Computed values

formula	space group	system	method	remark	result
SiC	P63mc	W on Si's site at the C core of the basal 90° Shockley partial, 4H polytype, Burgers vector 1/3⟨1-100⟩, line along ⟨11-20⟩, glide plane (0001), core structure: glide set, with the single-period reconstruction, one defect per 12.3 Å of line	HSE06 on r2SCAN geometries	the same calculation in r2SCAN missed its lab check in Si; the clean core has a lower form, which was corrected for	segregation energy from the bulk (charge state +1) to the dislocation core (charge state 0), Fermi level at mid-gap, sign chosen so that positive means attraction 2.46 eV; Eb to the dislocation (q = +2, Eb > 0 attractive) 1.47 eV; Eb to the dislocation (q = +1, Eb > 0 attractive) 1.67 eV; Eb to the dislocation (q = 0, Eb > 0 attractive) 2.59 eV
baddeleyite-type HfO2	-	Sc-Si pair (ScHf–SiHf), most stable geometry for each charge state	DD-r2SCAN	not checked against measurements	relaxation volume at charge -2, Fermi level at the top of the valence band 7.4 Å^3; relaxation volume for q = -2, EF at the CBM 4.9 Å^3
Si(100)-(2×1), with one OH and one H on each dimer, and every OH on the same side of the row	-	Si atom (in SiH2; bonded to 2 H, and to O and Si of the surface) of reacted SiH2 (turned into H3OSi (with OH from the slab, on Si)), coverage 0.85 per nm²	r2SCAN ΔSCF on r2SCAN+rVV10 geometries	not checked against measurements; the surface is metastable, as it has a lower form; other products may be lower	Si 2p3/2 BE shift from Si with 2 bonded H neighbors in SiH2 vapor -3.27 eV; initial-state Si 2p3/2 chemical shift referenced to Si bonded to 2 H atoms in the free SiH2 molecule -0.50 eV; final-state contribution to the Si 2p3/2 core-level shift relative to Si bonded to 2 H in gas-phase SiH2 -2.77 eV
substitutional Ge on an In site near the amorphous HfO2/amorphous In3GaZn2O8 interface	-	0.7 Å into the amorphous In3GaZn2O8 from interface 2, at a site bonded to 6 O, Fermi level at the VBM of amorphous In3GaZn2O8, against Ge and tetragonal In	r2SCAN	one site in one model; not checked against measurements	ΔEf, charge state +1 -0.81 eV; ΔEf, charge state -1 3.92 eV
monoclinic Ga2O3	-	Be-Li pair (BeGa–LiGa), q = 0, S = 1/2, 4-fold and 4-fold coordinated Ga sites with mean O–Ga distances of 1.84 and 1.84 Å, approximate C1 symmetry	HSE06	-	total spin-up minus spin-down population of the Be atoms 0.00 electrons; total spin-up minus spin-down population of the Ga atoms -0.02 electrons; total spin-up minus spin-down population of the Li atoms 0.00 electrons; total spin-up minus spin-down population of the O atoms 1.02 electrons
reaction Ru(C6H6)(chd)* → Ru(cyclo[CH2CHCHCHCHCH])(C6H6)* + H* on Al-terminated RuAl(100) precovered with 6.2 CH3 per nm²	-	1.61 nm² cell, chd: 1,3-cyclohexadiene	r2SCAN+rVV10//rev-vdW-DF2	the same calculation in rev-vdW-DF2 missed its lab check on clean surfaces' barriers; any barrier to entering the layer is left out	ETS relative to the gas-phase reactant 0.01 eV
clean (100) surface of TiN	-	reaction Ta(NMe2)5 → Ta(NMe2)4* + NMe2* (dissociative adsorption), cell cross-section 1.16 nm² parallel to the surface	r2SCAN+rVV10	not checked against measurements	binding energy before reaction (negative if bound) -1.99 eV; energy change from the separated reactants to the product, at the best site located -2.81 eV
a free-standing (001) film of 6 cation layers cut from polar orthorhombic (Pca21) ZrO2	-	polar axis c, 1×2 cell, with 1 × (OH⁻ added on the positive face and H⁺ added on the negative face) per 53 Å² cell	one-shot HSE06 on r2SCAN+rVV10 orbitals and geometries	not checked against measurements; includes the effect of the field from its faces' net charge; rough, as the bare film leaves this phase	adsorption energy ΔE_ads of H2O on the bare slab, normalized per pair of surface charges added (negative if stabilizing) 0.416 eV
β-Si3N4(0001) with 6.0 NH2 and 6.0 NH per nm²	-	reaction N-H* + N-Zr(NMe2)3* → (N)2Zr(NMe2)2* + HNMe2 (later ligand exchange; following N-H* + Zr(NMe2)4 → N-Zr(NMe2)3* + HNMe2; the grafted Zr is bonded to one NH and one NH2 of the surface), 1.50 nm² cell	HSE06-D3(BJ)//r2SCAN+rVV10	not checked against measurements; may be largely strain	reaction energy to the separated products 0.67 eV; surface reaction energy before desorption of the gaseous product 0.01 eV; E_des of the gas-phase product 0.66 eV
α-cristobalite SiO2(101) with 4.9 single silanols per nm²	-	reaction O-H* + SiH3Me → O-SiH2Me* + H2 (first ligand exchange), 1.63 nm² cell	r2SCAN+rVV10	-	final-state Si–O bond length (new bond) 1.64 angstrom
amorphous indium gallium zinc oxide with an atomic ratio of In:Ga:Zn = 4:1:1	-	In atom (bonded to 5 O; to 6 O without the defect; 2.16 Å from the defect) at an O vacancy with one H 2.9 Å away (charge -1; as H on metal; the missing O was bonded to 3 In and 1 Zn; the metals nearest to the vacant site are In at 1.9 Å, In at 2.1 Å, Zn at 2.2 Å, In at 2.2 Å and In at 3.6 Å)	r2SCAN	such values missed their lab check, which had only other elements; a learned potential made the glass; it may ionize in a larger cell; metals trap two of the electrons, and in HSE06 such forms are almost never as stable as charge +1; the sign means little, as η is near 1	¹¹⁵In C_Q 145 MHz; quadrupole asymmetry parameter η 0.95
splitting of adsorbed Ir(cod) into adsorbed Ir(cyclo[CH2CH2CHCHCH2CHCHCH]) and adsorbed H on iridium(100)	-	cod: 1,5-cyclooctadiene	rev-vdW-DF2	-	breaking C-H bond distance at the TS 1.54 angstrom; absolute value of the transition-state imaginary frequency, frozen slab 988 cm^-1; net adsorbate charge at the transition state from Bader analysis 0.33 e; ΔE_ZPE‡ for the forward reaction -0.20 eV